Calculated properties

[B2GP-PLYP-D3(BJ)//ωB97X-D3(BJ)] gas-phase electron-impact dissociative ionization e + RhF(CO)3 → RhF(CO)2⁺ + CO + 2e (remark: not checked against measurements): reaction threshold energy from thermochemistry at 0 K = 11.03 eV
[PBEsol on r²SCAN+rVV10 geometries] Ga-doped rutile TiO2 with 2 Ga replacing Ti and 1 O vacancy per 8 formula units, lowest-energy configuration sampled, (110) thin film at +2% biaxial epitaxial strain, space group P1, axes referred to ideal rutile with a ≤ b (remark: this method missed its lab check; for one orientation of the dopants): ε∞ along a = 5.75, high-frequency relative permittivity ε∞ in the b direction = 5.97, optical-frequency dielectric constant for E ∥ c = 6.88
[scalar-relativistic r²SCAN] an isolated pair of neutral B and Na atoms, lowest electronic state found: highest occupied one-electron energy level at an internuclear separation of 0.25 Å = -6.01 eV, highest occupied one-electron energy level at an internuclear separation of 0.3 Å = -5.63 eV, highest occupied one-electron energy level at an internuclear separation of 0.35 Å = -4.01 eV, highest occupied one-electron energy level at an internuclear separation of 0.4 Å = -3.90 eV, highest occupied one-electron energy level at an internuclear separation of 0.45 Å = -3.94 eV, highest occupied one-electron energy level at an internuclear separation of 0.5 Å = -4.06 eV
[r²SCAN+rVV10] hydroxyl-covered (0001) face of alpha-Al2O3 with 15.3 bridged OH groups/nm², band of the bend of OH bonded to two Al and Mo (the 3rd highest in wavenumber of 4 such; one mode per cell) at the reacting site after the step O-H* + MoOCl4 → O-MoOCl3* + HCl, slab model with a cell area of 1.4 nm² (remark: such values missed their lab check in r2SCAN+rVV10; the product may have lower forms): harmonic vibrational wavenumber ν̃ = 885 1/cm, harmonic frequency of the deuterated isotopologue (D replacing H) = 685 1/cm
[RPBE//r²SCAN+rVV10] initially unpassivated iridium (111) surface with bromine adsorbed to an areal density of 5.2 atoms/nm², removal of one surface atom as Ir(g), in-plane supercell area: 0.76 nm2 (remark: not checked against measurements; an upper bound): removal energy at the easiest site found, with any ligands taken from the surface = 6.86 eV
[r²SCAN+rVV10] slab model of the monoclinic ZrO2 (-111) surface (P21/c, free-standing, 5 cation layers), after adsorption of 4 H2O per 44 Å² on each of the two surfaces (remark: not checked against measurements): average nearest-neighbour bond length in cation plane 1 counted inwards from the surface (mean of upper and lower faces) = 2.150 angstrom, average nearest-neighbour bond length in cation plane 2 counted inwards from the surface (mean of upper and lower faces) = 2.142 angstrom, average nearest-neighbour bond length in cation plane 3 counted inwards from the surface (mean of upper and lower faces) = 2.142 angstrom
[ωB97M-V//ωB97X-D3(BJ)] NH2⁻ loss from GaF2(NH2)⁻ to form GaF2 in the gas phase (remark: not checked against measurements): D(0 K) = 3.98 eV
[ωB97M-V/SMD//B3LYP-D4 with no outer waters] aqueous [Mn(HO2)2(H2O)4]⁺, octahedral, quintet, ligand bound by 2 O, protonated at O ×2; ligand, in any protonation state: peroxide: partial charge on Mn from IAO population analysis = 1.64 e, ⟨q_IAO(HO2)⟩ per ligand = -0.53 e, average H2O ligand charge (IAO) = 0.10 e, partial charge on the most positive H atom from intrinsic atomic orbital analysis = 0.444 e, Mn atomic spin density = 3.98
[HSE] orthorhombic Pca2_1 Hf0.5Zr0.5O2 with La and Sc on 6.25% and 6.25% of the cation sites and compensating V_O on 3.12% of the O sites, zero pressure, one Hf14Zr14La2Sc2O62 SQS (remark: not checked against measurements; the polar phase is strongly distorted): calculated bandgap (counting any defect levels) = 5.4 eV
[PBEsol + Boltzmann transport] flat, uncontaminated (111) face of B20 CoSi with Co as the outermost layer, terminated with the top layer 0.71 Å above the next ((Si)) layer, (1×1) surface cell (remark: the same calculation in r2SCAN missed its lab check on pure metals; leaves out conduction by topological surface states; a lower electronic state was found but not used): surface diffuseness 1 − p (0 = fully specular) = 0.498, Δρ·d per surface, thick-film limit = 99.31 μΩ cm nm, 1 - p, unrelaxed (0 for a specular surface) = 0.500, fully diffuse value of one surface's contribution to (ρ − ρ0)d in a thick film = 199.33 μΩ cm nm
[rev-vdW-DF2 on r²SCAN+rVV10 geometries] amorphous-phase HfO2, one Ne atom, lowest-energy interstitial site of one cell, centre 2.07 Å from the nearest pristine host atom, shortest contact with the host Ne···O 2.30 Å (remark: not checked against measurements; a learned potential made the glass): binding energy of the dissolved species in the host (free gas as zero, negative if bound) = 0.89 eV
[harmonic transition-state theory on r²SCAN+rVV10//rev-vdW-DF2] reaction Al(C2H5)(Cp)* → Al(Cp)* + C2H5* on Al/Co-terminated CoAl(110) (remark: the same calculation in rev-vdW-DF2 missed its lab check on barriers; the slab's lower magnetic state isn't used): log10(kf/s⁻¹) at 200 °C = 0.6, log10(kf/s⁻¹) at 300 °C = 2.5, log10(kf/s⁻¹) at 400 °C = 3.9, lg(k_rev/s⁻¹) at 300 °C, site-normalised, unit coverages = 5.0
[harmonic transition-state theory on r²SCAN+rVV10//rev-vdW-DF2] reaction Mo(PhEt)2* + O* → Mo(PhEt)* + cyclo[C(CH2CH3)(O)CHCHCHCHCH]* on Mo(110) precovered with 4.6 O per nm², 1.75 nm² cell, PhEt: ethylbenzene (remark: the same calculation in rev-vdW-DF2 missed its lab check on clean surfaces' barriers; only an estimate, as no saddle converged; may be too fast, as any rise to the separated fragments isn't counted): log₁₀(k1/s⁻¹), forward step, per site with θ = 1 for each adsorbed reactant, T = 200 °C = -0.5, log₁₀(k1/s⁻¹), forward step, per site with θ = 1 for each adsorbed reactant, T = 300 °C = 1.8, log₁₀(k1/s⁻¹), forward step, per site with θ = 1 for each adsorbed reactant, T = 400 °C = 3.4
[HSE06 ΔSCF on r²SCAN geometries] a-InGaZnO4 at a low density of 5.53 g/cm³, In atom (with a share of the trapped electrons; neighbours O at 2.13, 2.19, 2.20 and 2.31 Å; nearest metal Zn at 2.52 Å; 3.7 Å from the defect) at an O vacancy holding one H (charge -1; as H on metal; the missing O was bonded to 1 In, 2 Ga and 1 Zn; nearest metals Ga at 1.8 Å, In at 2.5 Å, Ga at 2.5 Å, Zn at 2.7 Å and Zn at 2.9 Å) (remark: not checked against measurements; a learned potential made the glass; it may ionize in a larger cell; metals trap two of the electrons, and in HSE06 such forms are almost never as stable as charge +1; includes a lasting rearrangement of the glass; without the cell's charged background, about 0.2 eV higher per unit of positive charge): In 3d core-level binding energy shift relative to the In average in the defect-free film = -1.35 eV
[LDA] wz-AlN with a cation-site In concentration of 8.33%, (0001) film, -1% epitaxial strain, one Al44In4N48 SQS supercell, single-domain state (remark: the same calculation in r2SCAN+rVV10 missed its lab check): effective piezoelectric coefficient d33,f of a clamped film along the film normal = 3.52 pm/V
[harmonic transition-state theory on optB88-vdW//rev-vdW-DF2] dissociation of adsorbed SiH4 into adsorbed SiH3 and H on the Si-terminated C54-TiSi2(111) surface precovered with 3.7 N(CH3)2/nm², periodic surface cell of 1.36 square nanometres (remark: the same calculation in rev-vdW-DF2 missed its lab check on clean surfaces' barriers; an adsorbed state may be short-lived; it may split as it lands; the barrier may be far too high, as the top wasn't joined to the reactant; no saddle, as the path falls straight to the products): log10(kf/s⁻¹) at 200 °C = 4.0, log10(kf/s⁻¹) at 300 °C = 5.0, log10(kf/s⁻¹) at 400 °C = 5.8